Calculated properties

With r2SCAN+U, we obtain for monoclinic sodium vanadium chloride Na2VCl6 in P21/c, no. 14 a magnetization M of 0.11 μB per atom.